| crystal | symmetry | method | compression modulus [GPa] |
|---|---|---|---|
| LaRh2SbAs | P4/nmm | r²SCAN | 130 |
| Sr3V2O3S4 | No. 173 | r²SCAN | 54 |
| Ti(SeO3)2 | No. 146 | r2SCAN+rVV10 | 34 |
| NiIn2SnTe | No. 123 | r2SCAN+rVV10 | 66 |